First-principles data

| Crystal | Space group | System | experimental value | Theory | Conduction band minimum below the vacuum level [eV] |
|---|---|---|---|---|---|
| hexagonal carborundum (SiC) | P-6m2, #187 | free-standing 2D crystal, 3 ML | SiC (4H, P63mc): electron affinity 3.7 eV | HSE06@PBE | 2.8 |